DFT results

Task: estimate the DFT-PBE result for rock-salt SnSe (biaxially strained by +1% in the (001) plane).
Answer: ΔE vs. the undeformed cell 2.197 meV atom⁻¹ and average in-plane stress (tensile positive) 1.242 GPa

Q: What does PBE+D3(BJ) give for trigonal ordered W₀.₇₅Mo₀.₂₅S₀.₅Se₁.₅ in No. 156?
A: The length of lattice vector a is 3.244 angstrom, the lattice parameter c is 25.19 angstrom, the density is 8.575 g cm⁻³, the mean nearest-neighbour (NN) spacing is 2.491 angstrom, the shortest Mo nearest-neighbour distance is 2.518 angstrom and the distance from molybdenum to the furthest atom in its first coordination sphere is 2.520 angstrom.

Q: What does PET-OMat-S (machine-learned potential) give for orthorhombic HgSr₂P₂ in No. 72?
A: The G_VRH is 18.68 GPa and the aggregate Young's modulus Y (VRH) is 49.31 GPa.

Q: What does DFT-PBEsol give for AlCr₂B₂ MAB phase?
A: The density of states within about 0.2 eV of the Fermi energy is 0.490 states/eV per atom.

Q: What does DFT-PBEsol give for monoclinic SnHf₂O₆ in No. 5?
A: The cell volume per atom is 23.1 A^3/atom.

Task: estimate the GW (G0W0@LDA) result for trigonal ordered Cd₀.₅Zn₀.₅S in No. 156.
Answer: calculated Eg 2.51 eV

Q: What does DFT-r2SCAN give for Ga4SiO8 in C2/m (at 1.5 GPa)?
A: The calculated Eg is 3.37 eV.

Q: What does Stillinger-Weber (force field) give for orthorhombic ordered Zn₀.₅Hg₀.₅S₀.₅Te₀.₅ in No. 25 (+1.5% [100]/[001] shear strain)?
A: The lowest ω_opt(Γ) (< 0 if imaginary) is 83.50 cm⁻¹.